Computed values

With r2SCAN, we obtain for the recoil ejection of Cl from the surface of chlorine-terminated silicon (100) in the 2×1 reconstruction (one Cl at each end of every dimer) (kick along the outward normal to the Cl atom, which has 1 Cl-Si bond to the surface and is outermost, 1.18 nm² cell at 0 K) (remark: this method missed its lab check on differences between elements' cohesive energies) an unrelaxed removal energy of neutral Cl (all atoms fixed) of 4.06 eV.
Calculations on Cl at the P position in zinc blende BP with DD-RSH-CAM (remark: unreliable, as a larger cell changes the relaxation energy greatly) yield a mean energy of the phonons coupled to electron capture by a center of charge +2 of 57 meV.
Calculations on La-doped wurtzite Al0.83Sc0.17N with La on 12.5% of cation sites (stress-free, one quasi-random Al34Sc8La6N48 cell, uniform polarization reversal through the layered hexagonal structure) with r2SCAN+rVV10 yield a mean anion displacement between the two polarization states, relative to the cations of 1.137 angstrom and an effective charge per anion over the polarization reversal path of -2.98 e.
Calculations on the surface reaction Ti(C2H5)(CH3)Cl2_ads → Ti(CH3)Cl2_ads + C2H5_ads on Al3Ti(110), Al termination with optB88-vdW//rev-vdW-DF2 (remark: this method puts whole depositions too far uphill) yield a reaction energy for separately adsorbed reactants and products of 0.25 eV.
With HSE06 on r2SCAN+rVV10 geometries, we obtain for La in place of Hf paired with a vacancy of O at the head-to-tail 90° domain wall on (011) in polar orthorhombic (Pca21) HfO2 (a twin that exchanges b and c, by the operation (a,c,b), charge +1, defect at (0, 0, 0) and (0.25, -0.25, -0.25) of the non-polar parent's cell, 3-fold O site, one defect per 74 Å² of wall, wall moving with oxygen staying in its cation tetrahedron) (remark: not checked against measurements) a barrier to domain-wall motion in the defect-free reference, same wall area of 0.060 eV.
Calculations on O atom loss from gaseous RuO2(OH)2 to form RuO(OH)2 with PBE0-D3(BJ)//ωB97X-D3(BJ) (remark: not checked against measurements; a ground state's spin is unsure) yield a D_0 of 3.94 eV.
Calculations on an In atom (bonded to 5 O; to 6 O without the defect; 3.79 Å from the defect) at an O vacancy (charge 0; the missing O was bonded to 2 In and 1 Ga; nearest metals In at 2.0 Å, In at 2.4 Å, Ga at 2.6 Å, Zn at 3.1 Å and In at 3.8 Å) in amorphous multicomponent oxide with In, Ga and Zn cations in a mole ratio of 1:1:2 with HSE06 on r2SCAN geometries (remark: such values missed their lab check, which had only other elements; a learned potential made the glass) yield a ¹¹⁵In NMR quadrupolar coupling parameter C_Q of -148 MHz.
Calculations on the etch step *Ti + *OH + HBr(g) → *Ti-Br + H2O(g) (HBr turning OH into H2O; once the site has reacted with 1 HBr) on bare rutile TiO2(110) (1.15 nm² cell) with ωB97M-V//r2SCAN+rVV10 (remark: not checked against measurements; sensitive to the slab's thickness) yield a ΔE (separated reactants → separated products) of 0.86 eV, a best-site net reaction energy including product desorption, relative to the separated reactants of 0.37 eV and an energy of reaction from the isolated reactants to the adsorbed products, without desorption of -1.13 eV.
Calculations on the Na_Pb defect at a head-to-tail 90° (101) domain wall in tetragonal PbTiO3 (charge -1, defect at (0, 0, 0) of the non-polar parent's cell, one defect per 89 Å² of wall) with PBEsol on r2SCAN+rVV10 geometries (remark: not checked against measurements; the periodic cell distorts the wall's potential step; uncorrected for its images' field, which can attract the wall) yield a trapping energy of the defect at the domain wall, positive if attractive of 0.035 eV and an abs(E_domain 1 − E_domain 2) of the defect of 0.000 eV.
With r2SCAN with a full core hole, we obtain for an O atom (neighbours Ga at 1.83 Å (which has 4 O), Ga at 1.91 Å (5 O), Ga at 1.93 Å (6 O)) in amorphous-phase Ga2O3 (defect-free, quenched sample 2, 1 eV broadening, energy scale calibrated to ZnO's measured peak) (remark: not checked against measurements; a learned potential made the glass) an O K-edge XAS peak cross-section (1st of 3 peaks) of 1.33 Mb, an O K-edge XAS intensity at the top of peak 2 of 3 (as a cross section) of 0.78 Mb and a σ_peak (O K-edge XAS, peak 3 of 3) of 0.63 Mb.
Calculations on the reaction RhCp(CO)2* → Rh(CO)2* + (Cp)* on Rh(111) precovered with 10.2 O per nm² (1.57 nm² cell) with r2SCAN+rVV10//rev-vdW-DF2 (remark: the same calculation in rev-vdW-DF2 missed its lab check on clean surfaces' barriers; the barrier may be far too high, as the path may not begin at the reactant's lowest pose; DFT didn't follow the whole path; the slab's lower magnetic state isn't used; the clean surface's value is doubtful; it binds differently on the clean surface) yield a TS energy shift, covered minus clean surface, gas-referenced of 2.67 eV.
With r2SCAN, we obtain for InAs (F-43m) at 6.25% Mg occupancy of the In site (1.1×10²¹ Mg atoms per cm³) (periodic array of neutral dopants, at the undoped r2SCAN+rVV10 lattice, no spin-orbit coupling) (remark: not checked against measurements) an Ω_cell × rms hole–dopant matrix element Mkk′ for k and k′ 0.73 Å⁻¹ apart at 0.26 eV from the band edge of 19 eV Å³.
Calculations on an O vacancy near the interface of amorphous Al2O3 on amorphous InGaZnO4 (0.6 Å into the amorphous Al2O3 from interface 1, at a site bonded to 3 Al, Fermi level at the VBM of amorphous InGaZnO4, against O2 molecules) with r2SCAN (remark: one site in one model; not converged with the cell's size; a lower structure may be missing; not checked against measurements) yield a formation energy (q = +2) of -0.12 eV.
Calculations on the gas-phase dissociative ionization e⁻ + WCl5(SMe) → WCl4(SMe) + Cl⁺ + 2 e⁻ with r2SCAN-D4//ωB97X-D3(BJ) (remark: not checked against measurements) yield a thermochemical threshold at 0 K of 15.15 eV.
Calculations on SiMe3(NEt2) adsorbed on TiN(111), with a full layer of O in the places of the next N (coverage 1.08 per nm², intact) with r2SCAN+rVV10 (remark: not checked against measurements; an idealized termination; a bond of the surface opens) yield an adsorption energy (negative if bound) of -1.23 eV.
With r2SCAN + SOC, we obtain for RbCu4S3 (space group #123) (r2SCAN structure) a ρ₀λ product along a (constant mean free path approximation) of 22.0 ×10⁻¹⁶ Ω m², a c-axis ρ₀λ figure of merit in the constant-mean-free-path approximation of 120 ×10⁻¹⁶ Ω m² and a ratio λ/⟨σ⟩ of mean free path to direction-averaged conductivity (constant λ) of 30.2 ×10⁻¹⁶ Ω m².
With r2SCAN+rVV10, we obtain for the etch step (*N)2(*NH)Si(NH2) + HF(g) → (*N)2(*NH)SiF + NH3(g) (HF replacing NH2, with a neighbouring group of the surface as the proton's relay) on beta-Si3N4 (0001) surface bearing 6.0 NH2 and 6.0 NH per nm² (1.50 nm² cell) (remark: this method missed its lab check on barriers; a higher saddle may lie on the way; the saddle covers only a later part of the step) an activation energy from the adsorbed state of 1.57 eV and an energy of the TS referenced to the separated reactants of 0.77 eV.
Calculations on an O atom (neighbours Ga at 1.91 Å (which has 5 O), In at 2.16 Å (5 O), In at 2.17 Å (5 O), In at 2.22 Å (6 O)) in amorphous InGaZnO4 (defect-free, quenched sample 4) with LAK ΔSCF on r2SCAN geometries (remark: not checked against measurements; a learned potential made the glass) yield an O 1s chemical shift in binding energy, referenced to the average of all O sites in the defect-free film of 0.15 eV.
Calculations on an O atom (bonded to 1 In and 2 Ga; 3.04 Å from the defect) at an O vacancy (charge +2; the missing O was bonded to 1 In and 2 Ga; nearest metals Ga at 2.6 Å, In at 2.7 Å, Ga at 3.1 Å, Ga at 3.3 Å and Zn at 3.4 Å) in amorphous multicomponent oxide with In, Ga and Zn cations in a mole ratio of 1:4:1 with HSE06 on r2SCAN geometries (remark: such values missed their lab check; a learned potential made the glass; includes a lasting rearrangement of the glass) yield a C_Q(¹⁷O) of 3.55 MHz.
Calculations on Mo(CH3)Cl4* → MoCl4* + CH3* on Mo(321) with r2SCAN+rVV10//rev-vdW-DF2 (remark: the same calculation in rev-vdW-DF2 missed its lab check; only an estimate, as no saddle converged) yield an ETS − EIS, with the adsorbed reactant as initial state of 0.06 eV.
Calculations on the gas-phase dissociative ionization e⁻ + ZrCl2(NH2) → ZrCl(NH2)⁺ + Cl + 2 e⁻ with ωB97M-V//ωB97X-D3(BJ) (remark: not checked against measurements) yield a thermochemical threshold at 0 K of 11.96 eV.
With r2SCAN-D4//ωB97X-D3(BJ), we obtain for dissociative electron capture by gaseous TeO2(OH)2 to form the TeO2(OH)⁻ anion and neutral OH (remark: not checked against measurements) a thermochemical threshold at 0 K of -1.22 eV.
With LAK, we obtain for ScIr3B4 (space group P63/m) (r2SCAN structure) a mean Fermi velocity vF of 4.42 ×10⁵ m/s.
Calculations on the gas-phase dissociative electron attachment e⁻ + Ta(NtBu)(NH2)3 → Ta(NtBu)(NH2)2⁻ + NH2 with B2GP-PLYP-D3(BJ)//ωB97X-D3(BJ) (remark: not checked against measurements) yield a thermochemical threshold at 0 K of 3.87 eV.
Calculations on Ta at the Si position in 4H-SiC (on the quasi-cubic site of Si, net spin 0 μB at charge +1 and 1 μB at charge 0) with HISS (remark: such values missed their lab check) yield a PL FWHM (0 K, electron capture, initial charge +1) of 0.32 eV and a photoluminescence linewidth at 0 K for recombination of a valence-band hole with the defect in charge state 0 of 0.35 eV.
With PBEsol on r2SCAN+rVV10 geometries, we obtain for rutile-type TiO2 with 3 Hf substituted for Ti per 8 formula units (one quasi-random cell, stress-free, space group Imm2, the ideal rutile cell's axes a ≤ b) (remark: this method missed its lab check) a high-frequency dielectric constant along a of 5.95, a high-frequency relative permittivity ε∞ in the b direction of 5.95 and a high-frequency dielectric constant along c of 7.02.
Calculations on polar orthorhombic (Pca21) ZrO2 with Y on 6.25% of the cation sites, Ti on 3.12% of the cation sites and compensating vacancies on 1.56% of the O sites (stress-free, one quasi-random Zr29Y2TiO63 cell, uniform polarization reversal with the polar and spacer layers swapping roles) with LDA (remark: the same calculation in r2SCAN+rVV10 missed its lab check; real films switch at far lower fields) yield an intrinsic coercive field from the maximum slope of the switching path, forward of 9.4 MV/cm and a backward intrinsic coercive field (maximum-slope estimate from the switching path) of 8.8 MV/cm.
With optB88-vdW//rev-vdW-DF2, we obtain for the reaction Ru(C6H6)(chd)* → Ru(cyclo[CCHCHCHCHCH])(chd)* + H* on Ru(0001) precovered with 7.5 O per nm² (1.59 nm² cell, chd: 1,3-cyclohexadiene) (remark: the same calculation in rev-vdW-DF2 missed its lab check on clean surfaces' barriers; the barrier may be too high, as the path starts above the reactants' lowest state) an ETS − EIS, with the adsorbed reactant as initial state of 0.88 eV and a TS energy shift, covered minus clean surface, gas-referenced of 0.47 eV.
Calculations on the Si-terminated TaSi2(10-12) slab with F substituted at one Si site 4.2 Å below the surface with RPBE on rescaled rev-vdW-DF2 geometries (remark: the same calculation in rev-vdW-DF2 missed its lab check on pure metals) yield a substitution energy of F for Si (F referenced to gas-phase HF minus ½ H2, Si to solid Si) of 3.38 eV.
Calculations on a top Ca atom (originally bonded to 7 F) carrying 2 CH3 (the surface has 2 F fewer) on (111) facet of CaF2 (1.52 nm² cell) with r2SCAN+rVV10 yield a Bader atomic charge of Ca of 1.66 e, a total Bader charge of the ligands of -1.56 e, a distance the Ca atom is displaced outwards of 0.01 angstrom, a d_min(Ca–surface) of 2.33 angstrom and a remaining surface coordination of the Ca atom, ligands excluded of 5.
With PBEsol, we obtain for CaAg (space group #63) (r2SCAN structure, axes a < c < b) a mean Fermi velocity vF of 6.74 ×10⁵ m/s.
With transition-state theory on ωB97M-V, we obtain for the gas-phase reaction GaBr3 + NH3 → GaBr2(NH2) + HBr (remark: not checked against measurements; the saddle lies below the separated products; the barrier from the reactants' complex may be much higher) a log10 of the effective first-order rate constant in s⁻¹ for 100 Pa of coreactant at 200 °C of -2.9, a log10 of the effective first-order rate constant in s⁻¹ for 100 Pa of coreactant at 300 °C of -1.9 and a log10 of the effective first-order rate constant in s⁻¹ for 100 Pa of coreactant at 400 °C of -1.2.